Simulation summary

When sodium magnesium cobalt hydride (NaMg₂CoH₈) (P-3m1) is calculated with r²SCAN, the electron DOS effective mass is 1.6 m_e, the effective density of states in the conduction band at room temperature is 5.1e+19 per cm³, the CB1–CB2 separation is 2.06 eV, the hole mass is 1.8 m_e, the DOS effective mass m*_DOS (holes) is 2.0 m_e and the Nv at room temperature is 7.2e+19 per cm³.
When Mo2Co21B6 (Fm-3m) is calculated with r²SCAN, the average net Bader charge per Mo atom is 0.81 e, the average net Bader charge per Co atom is 0.05 e and the average net Bader charge per B atom is -0.45 e.
When C₁₈H₃₂O₂₂Y₂ (P-1) is calculated with r²SCAN+rVV10, the B/G is 2.41, the compressional wave velocity is 4.66 km/s, the transverse speed of sound is 2.41 km/s, the average speed of sound is 2.70 km/s, the Debye temperature (ΘD) is 378 K and the κ_min is 1.2 W m-1 K-1.
We ran r²SCAN on ScAg2In (Fm-3m) and found that its Re εr at 633 nm wavelength is -2.9 and its absorptive part ε2 of the complex permittivity for 633 nm light is 16.
When FeF2 (Pbca) is calculated with r²SCAN+U, the principal EFG component Vzz at the Fe site is 16.3 ×10²¹ V/m², the η of the EFG at Fe is 0.44, the principal EFG component Vzz at the F site is -6.68 ×10²¹ V/m² and the η of the EFG at F is 0.24.
We ran r²SCAN on intermetallic La₂Pd₃ZnAl₄ (P-4m2) and found that its bulk modulus B is 97 GPa.
When SrCo2Sb2 (I4/mmm) is calculated with r²SCAN, the volume-normalised absorption cross-section of a small spherical particle in water over 400–700 nm is 21 μm²/μm³ and the volume-normalised absorption cross-section of a small spherical particle in water over 700–1350 nm is 8.1 μm²/μm³.
We ran r²SCAN on intermetallic Ca₃Ni₃Zn (Cmcm) and found that its maximum ρλ over the transport axes is 21.8 ×10⁻¹⁶ Ω m².
We ran r²SCAN on intermetallic HfNi₁₄Ga (P4/mmm) and found that its formation enthalpy is -0.1 eV/atom.
We ran r²SCAN on Ca₅N₂S₂ (C2/m) and found that its electron effective mass in a direction tilted 8 degrees from the c axis is 0.29 m_e, its conduction-band effective mass along b is 0.44 m_e and its effective mass of electrons at an angle of 8° to the normal of the (100) plane is 0.61 m_e.
When Ba2Ag5Ga3 (P-4m2) is calculated with r²SCAN (remark: metallic, and in good metals electrons carry most of the heat), the B/G is 3.02, the compressional wave velocity is 3.31 km/s, the transverse speed of sound is 1.58 km/s, the average speed of sound is 1.78 km/s, the Debye temperature (ΘD) is 185 K and the κ_min is 0.44 W m-1 K-1.
When intermetallic ZrNiRuZn (Pmmm) is calculated with r²SCAN, the volume-normalised absorption cross-section of a small spherical particle in water over 400–700 nm is 11 μm²/μm³ and the volume-normalised absorption cross-section of a small spherical particle in water over 700–1350 nm is 3.2 μm²/μm³.
We ran r²SCAN on AgPaSiO₅ (C2/c) and found that its average net Bader charge per Ag atom is 0.70 e, its average net Bader charge per Pa atom is 3.08 e, its average net Bader charge per Si atom is 3.32 e and its average net Bader charge per O atom is -1.42 e.
We ran r²SCAN+U on CdInNpBr6 (P-31c) and found that its Np-projected spin moment magnitude from a calculation with spin-orbit coupling is 3.65 Bohr magnetons and its total ms (with SOC) is 3.88 μB per formula unit.
When intermetallic Mg₂Pd₄SnBi (R-3m) is calculated with r²SCAN, the unscreened free-electron (Drude) plasma energy is 6.05 eV, the lowest bulk plasmon energy is 13.84 eV, the Q_LSP (−ε′/ε″) at 633 nm is 0.06, the solar absorptivity of the opaque material is 39 %, the visible light transmittance of a 10 nm film is 36 % and the width of the hyperbolic frequency range is 0.00 eV.
When calcium manganese sulfide (Ca₅MnS₆) (C2/m) is calculated with r²SCAN, the elastic constant C11 is 119 GPa, the elastic constant C12 is 34.8 GPa, the elastic constant C13 is 39.7 GPa, the elastic constant C22 is 118 GPa, the elastic constant C23 is 39.5 GPa and the elastic constant C33 is 114 GPa.